formula, space group, case, method, static dielectric constant, experiment
SrCa2As2, P-3m1, -, DFT-PBEsol, 14.6, -
tetragonal Na₂HgSe₂, I4/mmm, +0.8% biaxial strain in the (001) plane, DFT-PBEsol, 8.0, -
rhombohedral Li₂MgHgF₆, R3, +1% uniaxial strain along [0001], DFT-PBEsol, 9.6, -
tetragonal barium zinc tungstate (Ba₂ZnWO₆), I4/mmm, on the lattice of Sr2ZnWO6, DFT-r2SCAN, 21.6, "unstrained Ba(Zn0.5W0.5)O3 (alloy, Fm-3m): static permittivity = 29.1 (ceramic, at 6.8 GHz)"